When a vacancy of Hf in HfO2 (Pca21) (charge -1, spin 1/2, about C1 symmetry, nucleus: Hf with 7 O at 2.06 to 2.39 Å, 3.23 Å from the atom with the most spin) is calculated with PBEsol on HSE06 geometries (remark: the state is in doubt; the electron may be partly the host's own; the isotropic part lacks core polarization), the isotropic ¹⁷⁷Hf hyperfine coupling a is -5.89 MHz and the axial ¹⁷⁷Hf hyperfine coupling b (A∥ = a + 2b) is -0.11 MHz.